[DFT (r2SCAN)] VMo intermetallic in #227, spin-orbit: if heavy: logarithmic average phonon frequency ω_log = 19.5 meV, clean-limit λL (r2SCAN, SOC-corrected where applicable) = 32 nm, clean-limit coherence length (r2SCAN, with any SOC correction) = 2573 nm, r2SCAN λ⟨ω²⟩ with spin-orbit correction where applied = 250 meV²